Computed values

Formula & System & Method & Remark & Apparent barrier (transition state vs. separated reactants) [eV] & Activation energy from the adsorbed state [eV] \\
\hline
model SiOCH: methylated a-SiO$_{2}$, 2.8 Si-CH$_{3}$ nm⁻², 1.4 OH nm⁻² & reaction O-[C3H9Si]* + Ru(EtCp)(NC4H4) → O-Ru(NC4H4)* + [C3H9Si]EtCp (Ru(EtCp)(NC4H4) = (ethylcyclopentadienyl)(pyrrolyl)ruthenium) at a full inhibitor layer of (dimethylamino)trimethylsilane (bound by SiMe3(NMe2) + H* → SiC3H9* + C2H7N; 0.7 per nm²), 1.45 nm² cell & r2SCAN+rVV10 & not checked against measurements; a higher saddle may lie on the way; from a constrained structure, not a true saddle; one patch of a glass that a learned potential made; the slab may have a lower form & 3.83 & 4.51 \\